Simulation summary

At the PET-OMat-S (machine-learned potential) level, NbNiSi (F-43m) shows an energy of formation of -0.4 eV per atom. According to SevenNet-0 (machine-learned potential), HfO4Zr (P2_1) has an energy of formation of -3.5 eV per atom. According to DFT (LDA), AlAs2Ga3N2 (Cmm2) (remark: doubtful: it includes the strain energy of another functional's geometry) has an energy of formation of -0.4 eV per atom. According to PET-OMAD-S+D3(BJ) (machine-learned potential), SSeW (P-6m2) (P-6m2-type order, 7% pairs of dissimilar atoms) has an energy of formation of -0.8 eV per atom. At the PBE+U level, Gd3Na3Si4W (P3m1) shows an energy of formation of -0.1 eV per atom. According to rev-vdW-DF2, BiNbC2 (P3m1) (remark: doubtful: it includes the strain energy of another functional's geometry) has an energy of formation of 0.8 eV per atom. At the DFT-PBEsol level, 4H-CSi (P6_3mc) (P63mc before relaxation) shows an energy of formation of -0.3 eV per atom. Experimentally, it has a formation enthalpy of -66.6 kJ/mol (4H). At the DFT-PBEsol level, rhombohedral LiNbO3 (R3c) (initial symmetry: Cc (No. 9)) (remark: doubtful: it includes the strain energy of another functional's geometry) shows an energy of formation of -2.6 eV per atom. As measured, LiNbO3 (R3c) has a formation enthalpy of -1338 kJ/mol. According to DFT-PBE, MgSeTe2Zn2 (P3m1) has an energy of formation of -0.6 eV per atom. At the DFT-PBEsol level, HgTe (P3_221) shows an energy of formation of -0.1 eV per atom. As measured, HgTe (F-43m) has a formation enthalpy of -33.9 kJ/mol, or -0.176 eV/atom (298 K). According to DFT-PBE, HfO6Pb2Ti (P4/mmm) has an energy of formation of -2.4 eV per atom. According to MACE-MPA-0 (machine-learned potential), GeMo2Si5W (Cm) has an energy of formation of -0.4 eV per atom. According to RPBE, GeTi2SnO6 (Fm-3m) (remark: doubtful: it includes the strain energy of another functional's geometry) has an energy of formation of -1.9 eV per atom. According to DFT-PBE, Bi2O6SnSr (R32) has an energy of formation of -1.5 eV per atom. At the DFT (LDA) level, Al2GaInP4 (Cm) shows an energy of formation of -0.5 eV per atom. At the PET-OMAD-S (machine-learned potential) level, Al2CCuGe (P3m1) shows an energy of formation of 0.3 eV per atom. According to PET-OMat-S (machine-learned potential), S5Se3W4 (Pm) (Pm-type order, 55% pairs of dissimilar atoms) (remark: doubtful: it includes the strain energy of another functional's geometry) has an energy of formation of -0.7 eV per atom. At the DFT-PBEsol level, Ni2CuAg (F-43m) shows an energy of formation of 0.2 eV per atom. According to PBE+D3(BJ), STeTi (P6_3mc) has an energy of formation of -1.0 eV per atom. According to PET-OMat-S (machine-learned potential), Al4As2PSb (Cm) has an energy of formation of -0.4 eV per atom. At the DFT-PBE level, CNNbTa (R3m) (remark: doubtful: it includes the strain energy of another functional's geometry) shows an energy of formation of -0.8 eV per atom. At the PET-OMat-S (machine-learned potential) level, Pd2Si (Fm-3m) shows an energy of formation of -0.6 eV per atom. Experiment gives Pd2Si (P-62m) a formation enthalpy of -240 kJ/mol (298 K). At the DFT-PBE level, SSe2Sn6Te3 (C2) shows an energy of formation of -0.3 eV per atom. According to DFT (LDA), Al3B5As8 (Pm) has an energy of formation of 0.1 eV per atom.